Calculated properties

r²SCAN run on HfTa15O35 (space group Amm2) finished: magnetic moment per atom = 0.00 μB/atom
r²SCAN run on PrNi4Sn2 (space group I4/mcm) (remark: 4f moments left out) finished: magnetic moment per atom = 0.00 μB/atom
r2SCAN+rVV10 run on Cs2CrSnCl6 (space group P4/mmm) (remark: the magnetic order is undecided) finished: magnetic moment per atom = 0.00 μB/atom
GGA-PBEsol run on γ-Sr2GeSe4 finished: magnetic moment per atom = 0.00 μB/atom
r²SCAN run on ThIn (space group Cmcm) (remark: the magnetic order is undecided) finished: magnetic moment per atom = 0.17 μB/atom
r²SCAN run on LiThPd2As2 (space group P63/mmc) finished: magnetic moment per atom = 0.00 μB/atom
r²SCAN run on KSrP (space group Pnma) finished: magnetic moment per atom = 0.00 μB/atom
r²SCAN run on Cs3ZnGaO4 (space group P212121) finished: magnetic moment per atom = 0.00 μB/atom
r²SCAN run on Cs2PdF5 (space group P4/mmm) finished: magnetic moment per atom = 0.00 μB/atom
r²SCAN run on Sn2AsSe (space group R-3m) finished: magnetic moment per atom = 0.00 μB/atom
r2SCAN+rVV10 run on Na2SnAs2 (space group I-42d) finished: magnetic moment per atom = 0.00 μB/atom
GGA-PBEsol run on LiZr3P4 (space group Cmmm) finished: magnetic moment per atom = 0.00 μB/atom
r2SCAN+rVV10 run on Ba2BiI (space group R-3m) finished: magnetic moment per atom = 0.00 μB/atom
r²SCAN run on AgMoO2(AsO4) (space group P21/c) finished: magnetic moment per atom = 0.00 μB/atom
r²SCAN run on RaPd2As (space group P4/nmm) finished: magnetic moment per atom = 0.00 μB/atom
r2SCAN+rVV10 run on NaHfSeS (space group R-3m) finished: magnetic moment per atom = 0.00 μB/atom
r2SCAN+rVV10 run on Mg3ONBr (space group R3m) finished: magnetic moment per atom = 0.00 μB/atom
r²SCAN run on Nb6AuAl (space group Pm-3) (remark: the magnetic order is undecided) finished: magnetic moment per atom = 0.24 μB/atom
r2SCAN+rVV10 run on BaPtH4 (space group P4/m) finished: magnetic moment per atom = 0.00 μB/atom
r2SCAN+rVV10 run on Ti3O5 (space group C2/m) finished: magnetic moment per atom = 0.00 μB/atom
r²SCAN run on TiRh6Ir3 (space group C2/m) finished: magnetic moment per atom = 0.00 μB/atom
r²SCAN run on YbZnSn (space group P63mc) finished: magnetic moment per atom = 0.00 μB/atom
r2SCAN+rVV10 run on Sr2CuNTe (space group P4/mmm) finished: magnetic moment per atom = 0.00 μB/atom
GGA-PBEsol run on KGeTe (space group Cmcm) finished: magnetic moment per atom = 0.00 μB/atom
r²SCAN run on VMnCo3Sn (space group C2/m) (remark: the magnetic order is undecided) finished: magnetic moment per atom = 0.00 μB/atom
r²SCAN run on BiCu2SbSe4 (space group Pmn21) finished: magnetic moment per atom = 0.00 μB/atom
r²SCAN run on Mg5CuHg3 (space group P-62m) finished: magnetic moment per atom = 0.00 μB/atom
rev-vdW-DF2 run on MgCd3Se4 (space group P-43m) finished: magnetic moment per atom = 0.00 μB/atom
r²SCAN run on Mg3Ti2B2O4 (space group R-3m) finished: magnetic moment per atom = 0.00 μB/atom
HSE run on LuAgPo2 (space group P3m1) finished: magnetic moment per atom = 0.00 μB/atom
r2SCAN+rVV10 run on KY2CuS4 (space group Cmcm) finished: magnetic moment per atom = 0.00 μB/atom
r2SCAN+rVV10 run on LaOsIrSi2 (space group I-4m2) finished: magnetic moment per atom = 0.00 μB/atom